PBEsol on r2SCAN+rVV10 geometries run on free-standing rutile (P42/mnm) TiO2(110) slab with 6 cation layers, p(2×1), clean surfaces, 2 substitutional Sm at Ti sites with 1 O vacancy per 38 Å² cell, dopants in the surface cation layer (remark: the same calculation in r2SCAN+rVV10 missed its lab check; includes a lasting rearrangement of the host) finished: segregation energy from the film's middle (negative if favorable) = -0.295 eV per Sm